Computed values

SevenNet-0 (machine-learned potential) predicts that TiNi2Al (#194) has a polycrystalline shear modulus in the Voigt-Reuss-Hill approximation of 37.54 GPa, a VRH Young's modulus of 104.8 GPa, an elastic constant C11 of 242.8 GPa, an elastic constant C12 of 142.1 GPa, an elastic constant C13 of 130.0 GPa and an elastic constant C33 of 219.4 GPa. In experiments on TiNi2Al (phase not stated), the Young's modulus is 262.3 GPa (reaction phase in brazed joint, nanoindentation).
OFR2 gives Be5Cu (#216) a density of states N(E) averaged over approximately EF ± 0.2 eV of 0.157 states/eV per atom.
M06-SX gives MgLa2VO6 (#148) a magnetic moment per atom of 0.1 μB per atom.
hybrid DFT (HSE06) gives Li2SrGeSe2S2 (Fmm2) a lowest zone-center optical phonon frequency (negative if imaginary) of 83.25 cm-1.
hybrid DFT (HSE06) gives AlTaO4 (C2/c) (remark: doubtful) a calculated minimum vertical band gap of 5.394 eV.
DFT (r2SCAN) gives KAg2SbSe3S (#8) (remark: doubtful: it relaxed to a cell whose proportions differ from the given one's by over 8%) a cell volume per atom of 28 Å³ per atom.
hybrid DFT (HSE06) gives Ag2AlBS4 (I-4) a calculated minimum vertical band gap of 3.424 eV.
DFT-PBEsol predicts that AgCuBi (F-43m) has a density of states N(E) averaged over approximately EF ± 0.4 eV of 0.356 states/eV per atom and a largest normal-mode wavenumber at the simulation cell's Brillouin-zone center of 169.9 cm-1.